Simulation summary

the gas-phase dissociative ionization e⁻ + 1-C4F8 → C2F5⁺ + C2F3 + 2 e⁻ (parent molecule: octafluoro-1-butene) was studied in r²SCAN-D4//ωB97X-D3(BJ), where its reaction threshold energy from thermochemistry at 0 K equals 13.54 eV.
Within binary-encounter-Bethe (BEB) theory on Hartree-Fock orbitals with an ωB97M-V threshold, gaseous RhF(OH) (name: fluoro(hydroxo)rhodium) (remark: not checked against measurements; Hartree-Fock's electronic state may differ from DFT's) is found to have a total electron-impact ionization cross section at 12 eV of 0.0774 Å², a total electron-impact ionization cross section at 15 eV of 0.467 Å², a total electron-impact ionization cross section at 20 eV of 1.74 Å², a total electron-impact ionization cross section at 30 eV of 3.99 Å², a total electron-impact ionization cross section at 50 eV of 6.15 Å² and a total electron-impact ionization cross section at 70 eV of 6.95 Å².
C solute at the CSL-matched Rh(111)‖Ti(0001) interface (one solute atom per 1.00 nm², matched at 16:13 surface cells, rotated by 13.9°, Ti strained by 1.6% and 1.6%) was studied in DFT (r2SCAN) (remark: this method missed its lab check; an idealized interface, with no sites tried inside the Ti; a lower structure may exist; the conductor would break within itself first), where its effect of solute on work of separation, per solute atom, Rice-Wang (positive = cohesion-enhancing, negative = embrittling), Ti-side fracture surface carrying the solute equals -1.04 eV and its change in ideal work of separation per area, solute remaining on the Ti surface equals -0.17 J/m².
H loss from cyclo[CH2CH2CH2CH2CH2CH2]* to the surface, giving cyclo[CH2CH2CH2CH2CH2CH]* + H*, on Mo(321) was studied in non-spin-polarized r²SCAN+rVV10//rev-vdW-DF2 (remark: the same calculation in rev-vdW-DF2 missed its lab check; these minima needn't be the lowest), where its activation barrier of the forward step, referenced to the local minimum just before the saddle point equals 0.421 eV and its reverse activation energy relative to the adjacent product-side local minimum equals 0.655 eV.
Within r²SCAN+rVV10, CO on an amorphous SiO2 surface with an Si-CH3 density of 4.1 nm⁻² (coverage 0.69 per nm², intact) (remark: one small patch, and a learned potential made the glass) is found to have a slab deformation energy of 0.00 eV, an adsorbate strain energy (distortion/interaction analysis) of 0.00 eV, an interaction energy between the deformed adsorbate and the deformed surface of -0.21 eV, a nonlocal dispersion contribution to the adsorption energy of -0.13 eV, a ΔZPE_ads of 0.02 eV and a largest harmonic wavenumber of the adsorbed species of 2190 cm^-1.
Within harmonic transition-state theory on rev-vdW-DF2, the reaction Ru(chd)(CO)3* → Ru(chd)(CO)2* + CO* on Ru(0001) precovered with 1.3 chd per nm² (1.59 nm² cell, chd: 1,3-cyclohexadiene) (remark: this method missed its lab check on clean surfaces' barriers; the search may have missed a lower arrangement of the layer; may be too fast, as any rise to the separated fragments isn't counted) is found to have a log10(k_1/s⁻¹), forward step, T = 200 °C of 10.0, a log10(k_1/s⁻¹), forward step, T = 300 °C of 10.7, a log10(k_1/s⁻¹), forward step, T = 400 °C of 11.2 and a log10 of the reactive sticking probability at 300 °C, assuming no blocking by the layer of 0.0.
an adlayer of atomic Cl on Si-terminated TiSi(210) (axes b < c < a) (0.97 nm² cell) was studied in r²SCAN+rVV10//rev-vdW-DF2 (remark: not checked against measurements), where its mean energy of formation per adsorbate from Cl2(g) at 1.0 per nm² equals -2.45 eV, its mean energy of formation per adsorbate from Cl2(g) at 2.1 per nm² equals -2.44 eV, its mean energy of formation per adsorbate from Cl2(g) at 3.1 per nm² equals -2.40 eV, its mean energy of formation per adsorbate from Cl2(g) at 4.1 per nm² equals -2.38 eV, its mean energy of formation per adsorbate from Cl2(g) at 6.2 per nm² equals -2.25 eV and its mean energy of formation per adsorbate from Cl2(g) at 7.2 per nm² equals -2.19 eV.
Within DFT (r2SCAN), an O atom (bonded to 1 In and 2 Ga; 3.52 Å from the defect) at an O vacancy holding one H (charge -1; as H on metal; the missing O was bonded to 3 Ga; nearest metals Ga at 1.9 Å, Ga at 2.0 Å, Ga at 2.6 Å, Ga at 3.2 Å and Ga at 3.4 Å) in amorphous In-Ga oxide (In:Ga = 1:5) (remark: not checked against measurements; a learned potential made the glass; metals trap two of the electrons, and in HSE06 such forms are almost never as stable as charge +1; without the cell's charged background, about 0.2 eV higher per unit of positive charge; with the core hole its sign may differ) is found to have an initial-state contribution to the O 1s binding energy shift from the average over O atoms in the defect-free film of -0.43 eV and an O 1s binding energy shift without final-state effects, relative to the same atom in the absence of the defect of -0.09 eV.